Task: estimate the r²SCAN+rVV10 result for a surface Ir atom (bonded to 9 Ir, and to O of the adsorbate; 0.1 Å above the adsorbate-free surface's top heavy atom) beside the adsorbed product of the step AlMe2(OiPr) → AlMe(OiPr)* + Me* on bare Ir(111) (coverage 0.98 per nm²) (remark: the product may have lower forms).
Answer: minimum bond distance r_min(Ir–Ir) 2.69 Å, largest bond length d(Ir–Ir) 2.79 Å and bond length between surface Ir and adsorbate O 2.13 Å